First-principles data

CuInSTe (010) [Cc], 12.4 Å thick film by r2SCAN+rVV10 => conduction band minimum below the vacuum level 4.09 eV
ordered ZnTe$_{0.5}$Se$_{0.5}$ [Pmc2$_{1}$] by Stillinger-Weber (force field) => elastic Debye temperature θ$_{D}$ 272.4 K
Zr$_{2}$TiSe$_{3}$Te$_{3}$ [P3m1], point defect $\mathrm{As_{Se}}$ (site 3 of 3), 1 in every 12 substituted by HISS (remark: doubtful: the average over energy may be far from the value at the Fermi level itself, and can even change the other way) => mean density of states in a window of roughly ±0.4 eV centred on E$_{F}$ 0.135 states/eV per atom
Ti4Rh2Pt2Cu3AgAl4 [I-42m] by r2SCAN-L => calculated bandgap energy 0.00 eV
Ti3IrRh2 [P4/mmm] by MACE-MPA-0 (machine-learned potential) => bulk modulus B$_{0}$ 195 GPa
Au$_{5}$Ag$_{4}$Al [P4/mmm] by r2SCAN meta-GGA => enthalpy of formation -0.14 eV atom⁻¹
Nb$_{3}$As$_{2}$P [Imm2], neutral point defect $\mathrm{As_{P}}$, cell size N$_{atoms}$ = 36 by r2SCAN meta-GGA => mean density of states in a window of roughly ±0.4 eV centred on E$_{F}$ 0.241 states/eV per atom
Sc8RuCu2 [C2/m], (110) surface, 13.4 Å film by optB86b-vdW => mean density of states in a window of roughly ±0.2 eV centred on E$_{F}$ 1.091 states/eV per atom
NpPd$_{2}$Ge$_{2}$ (100) [I4/mmm], 6.2 Å thick film by PET-OMat-S (machine-learned potential) => surface energy γ 1.18 J/m^2
NaYTl$_{2}$Cl$_{6}$ (11$\bar{2}$0) [R$\bar{3}$], 3.8 Å thick film by HSE06 hybrid DFT => mean nearest-neighbour distance 2.640 Å, slab thickness between the outermost nuclei 2.369 Å, minimum interatomic distance 2.521 Å
Hf$_{4}$InTe$_{8}$ [R$\bar{3}$m], neutral point defect $\mathrm{V_{In}}$, supercell size: 52 atoms, reference: pure elements by optB88-vdW => formation energy E$_{f}$ -0.14 eV
Hf$_{3}$STe$_{5}$ [P3m1], point defect $\mathrm{Sb_{Te}}$ (site 5 of 5), 1 in every 20 substituted by r2SCAN meta-GGA (remark: doubtful: it includes the strain energy of another functional's geometry) => energy of substitution 1.65 eV
TiMoN [I4$_{1}$md] by DFT-LDA (remark: doubtful: it includes the strain energy of another functional's geometry) => enthalpy of formation -1.11 eV atom⁻¹
LaMnSbO6 [P312] by HSE06 hybrid DFT => calculated bandgap energy 4.09 eV
Y$_{2}$SiSe [R$\bar{3}$m] by r2SCAN+D3(BJ) => mean density of states in a window of roughly ±0.2 eV centred on E$_{F}$ 0.177 states/eV per atom, Fermi-surface average of v$_{F}$ 5.156 10⁵ m/s
MgZn$_{2}$SSe$_{2}$ [Cm] by AK13 => calculated max. energy gap near E$_{F}$ 3.331 eV, calculated electronic gap between occupied and empty levels 3.331 eV
Ti3Mo2Zn, (101) film, about 9 Å thick ({310} on the underlying cubic axes), with Nb for the outermost Ti by r2SCAN meta-GGA => mean density of states in a window of roughly ±0.2 eV centred on E$_{F}$ 1.024 states/eV per atom
Pt$_{2}$BiSe$_{3}$ [R$\bar{3}$m], neutral point defect $\mathrm{V_{Pt}}$ (6-fold site), cell size N$_{atoms}$ = 48 by r2SCAN+D3(BJ) => mean density of states in a window of roughly ±0.4 eV centred on E$_{F}$ 0.348 states/eV per atom
Ge$_{2}$Bi$_{2}$Te$_{5}$ [R3m], point defect $\mathrm{Cd_{Bi}}$ (site 2 of 2), 1 in every 8 substituted by r2SCAN+rVV10 => lattice constant a 4.241 Å, cell parameter along the c axis 54.05 Å, ⟨d⟩ from the doped site to its 6 NNs 3.078 Å, per-atom volume change ΔV/V$_{0}$ -1.477 %
SrH$_{2}$PbO$_{2}$Br$_{2}$ [Cm] by TM => electron effective mass 0.59 m_0
LiI [Fm-3m], (110) surface, 10.5 Å film by HSE06 hybrid DFT => calculated min. direct gap 4.553 eV [experiment: bulk LiI (Fm-3m): band gap = 5.9 eV]
AuBa2N(11-20) slab [No. 160], film 6.0 angstroms in thickness by r2SCAN+D4 => calculated min. direct gap 0.832 eV
U3As4 [I-43d], Sb substituting for As, 1 in 16 by rVV10 => mean density of states in a window of roughly ±0.4 eV centred on E$_{F}$ 1.696 states/eV per atom, spin polarization near the Fermi level 79.50 %, total spin magnetic moment of the cell 23.91 Bohr magnetons, maximum atom-resolved spin moment 1.801 Bohr magnetons
Y2ScIn3Se6 [C2/m], Pb substituting for In (site 2 of 2), 1 in 12 by r2SCAN meta-GGA => lattice constant a 7.024 Å, b-axis lattice constant 12.21 Å, cell parameter along the c axis 8.117 Å, ⟨d⟩ from the doped site to its 6 NNs 3.265 Å, per-atom volume change ΔV/V$_{0}$ 0.220 %